DFT results

At the optB88-vdW//rev-vdW-DF2 level, MoO(OH)Cl2* dissociation to MoO2Cl2* + H* at the (110) surface of molybdenum (remark: this method puts whole depositions too far uphill) shows a reaction energy (each species adsorbed separately) of -1.02 eV. At the rev-vdW-DF2//r²SCAN+rVV10 level, the removal of one surface atom as IrF(g) on initially bare Ir(111), after adsorbing 11.8 F per nm² (0.76 nm² cell) (remark: not checked against measurements; an upper bound) shows a removal energy (at the easiest site found, with any ligands taken from the surface) of 7.45 eV. According to DFT-r2SCAN, an In atom (neighbours O at 2.08, 2.13, 2.16, 2.19 and 2.19 Å; nearest metal Zn at 3.12 Å; 4.81 Å from the defect) at an O vacancy (charge +1; the missing O was bonded to 1 In and 2 Ga; nearest metals Ga at 1.8 Å, In at 2.0 Å, Ga at 2.2 Å, Zn at 3.4 Å and In at 3.6 Å) in amorphous In-Ga-Zn oxide (In:Ga:Zn = 2:1:1) (remark: a learned potential made the glass; this form is never the stable one in HSE06) has a net s spin on the atom (in its PAW sphere) of 0.004 electrons, a net p spin on the atom (in its PAW sphere) of 0.002 electrons and a net d spin on the atom (in its PAW sphere) of 0.000 electrons. According to RPBE, Sn6/W(110) (not reacted with the substrate) (remark: the same calculation in r2SCAN+rVV10 missed its lab check; a larger cell may hold a lower, longer shape) has an energy of the heaped or upright form less the flat-lying form of 1.19 eV. According to r²SCAN with HSE06 band edges, Se on O's site in monoclinic HfO2 [P21/c] (on the 4e site with 3 Hf + 1 O neighbours at a mean 2.19 Å, in the growth that favours it most, with chemical potentials relative to the elements of 0 eV for Se and -3.38 eV for O) (remark: not checked against measurements) has a formation energy with Fermi level in mid gap of 3.36 eV. According to DFT-HSE06, monoclinic (P21/c) ZrO2 with Al on 6.25% and Si on 3.12% of cation sites and compensating vacancies on 1.56% of O sites (zero stress, one Zr29Al2SiO63 special quasirandom structure (SQS)) (remark: not checked against measurements) has a shortest edge of the pseudocubic cell of 5.123 Å, a middle edge of the pseudocubic cell of 5.135 Å and a longest edge of the pseudocubic cell of 5.350 Å. According to RPBE, aluminium [Fm-3m] ((110) equi-biaxial tensile straining with free Poisson relaxation perpendicular to the plane) (remark: not checked against measurements; in r2SCAN an instability sets in before the peak) has an ideal biaxial strength (first peak of the true stress) of 10.7 GPa and an engineering biaxial strain at the peak stress of 20 %. According to HISS, Se on O's site in InGaZnO4 [P2/m] (with its cations ordered, on the O site with 1 Ga + 3 In neighbours at a mean 2.15 Å, net spin 1 μB at charge +3 and 0 μB at charge +2, in a metastable form at charge +2) (remark: it has rearranged away from the named sites; one charge is never the lowest (negative U); an unsure charge correction; such values missed their lab check) has a vertical emission energy if radiative (electron capture at charge +3) of 1.04 eV and a vertical photoionization energy (hole release from charge +3) of 3.01 eV. At the transition-state theory on HSE06-D3(BJ)//r²SCAN+rVV10 level, the reaction O-[C3H9Si]* + Si2Cl6 → O-Si(SiCl3)Cl2* + [C3H9Si]Cl at a full inhibitor layer of (dimethylamino)trimethylsilane (bound by SiMe3(NMe2) + H* → SiC3H9* + C2H7N; 0.7 per nm²) on model SiOCH: methylated a-SiO2, 2.8 Si-CH3 nm⁻², 1.4 OH nm⁻² (lateral cell area 1.45 nm², under 10 Pa of gas) (remark: not checked against measurements; an unconfirmed saddle; one patch of a glass that a learned potential made; the slab may have a lower form; with estimated vibrations) shows a log10 of the rate constant of the reaction from the adsorbed state in s⁻¹ (400 °C) of -7.2. According to LAK + defect scattering theory, a Ni-on-Si substitution in titanium monosilicide [Pnma] (remark: not checked against measurements; only the initial slope, as a whole at.% may add far less) has a residual resistivity in the dilute limit (averaged over directions) of 122 μΩ cm per at.%. According to PBE0-D3(BJ)//ωB97X-D3(BJ), the gas-phase dissociative ionization e⁻ + WF6(SMe2) → WF6 + Me2S⁺ + 2 e⁻ (remark: not checked against measurements) has a thermochemical threshold energy at 0 K of 8.61 eV. According to r²SCAN-D4//ωB97X-D3(BJ), the gas-phase dissociative ionization e⁻ + InH2Me → InHMe + H⁺ + 2 e⁻ (remark: not checked against measurements) has a thermochemical threshold energy at 0 K of 16.51 eV. At the LAK on r²SCAN geometries level, heavily fluorine-doped β-Ga2O3 (C2/m) with dopants occupying 2.78% of the oxygen sites (1.6×10²¹ atoms/cm³) (uncharged dopants in a regular array, each next to 3 gallium atoms (1 in tetrahedral positions), r2SCAN lattice as before doping, mirror-only site symmetry, SOC ignored) (remark: not checked against measurements; another form is close in energy, and other methods may prefer it) shows a Fermi level above the conduction band edge (undoped host with as many electrons in rigid bands) of 1.339 eV and a density of states at the Fermi level (undoped host with as many electrons in rigid bands) of 2.3e+21 per eV per cm³. According to ωB97M-V//r²SCAN+rVV10, the reaction O-H* + Hf(MeCp)2Me2 → O-Hf(MeCp)Me2* + MeCpH (Hf(MeCp)2Me2 = dimethylbis(methylcyclopentadienyl)hafnium) on hydroxylated ZrO2(-111) in the monoclinic phase, with 4.5 bridging OH/nm² (in-plane cell area 1.33 nm²) (remark: r2SCAN+rVV10 missed its lab check on barriers; a lower path may exist) has an activation barrier (from the adsorbed state) of 1.37 eV and a transition-state energy (relative to the separated reactants) of 0.13 eV. At the harmonic transition-state theory on rev-vdW-DF2 level, the reaction CH3CH2CH2C* → CH2CH2CH2C* + H* on Ru(0001) (remark: this method missed its lab check on barriers) shows a log10 of the forward rate constant in s⁻¹ (200 °C) of 6.3, a log10 of the forward rate constant in s⁻¹ (300 °C) of 7.3, a log10 of the forward rate constant in s⁻¹ (400 °C) of 8.0 and a log10 of the backward rate constant in s⁻¹ (300 °C, per site at unit coverages) of 4.6. At the DFT-HSE06 level, a Ru-on-Al substitution in alpha-aluminium oxide (spin-polarized, total moment 2 μB at charge state +1 and 1 μB at charge state 0) (remark: such barriers missed their lab check, and real ones can be far lower) shows a Marcus capture barrier (hole capture at charge 0) of 0.70 eV.